Calculations on the (11-20) surface of Rb4PtAs2 (R-3m) (8.7 Å film) with r2SCAN meta-GGA yield a mean distance to the nearest neighbour of 2.948 Å, a distance between the film's outermost nuclei of 5.798 Å and a shortest distance between two atoms of 2.327 Å.

Calculations on the (10-10) surface plane of MAX-phase Mo2GaC (13.1 Å film) with r2SCAN meta-GGA yield a mean distance to the nearest neighbour of 2.233 Å, a distance between the film's outermost nuclei of 11.99 Å and a shortest distance between two atoms of 2.042 Å.

Calculations on the (110) surface plane of NbV4Pt5 (No. 123) (7.6 Å film) with r2SCAN meta-GGA yield a mean distance to the nearest neighbour of 2.625 Å, a distance between the film's outermost nuclei of 6.166 Å and a shortest distance between two atoms of 2.551 Å.

With DFT (PBEsol), we obtain for the (110) surface plane of InGaAlSb3 (No. 38) (8.2 Å film) a mean distance to the nearest neighbour of 2.749 Å, a distance between the film's outermost nuclei of 8.277 Å and a shortest distance between two atoms of 2.628 Å.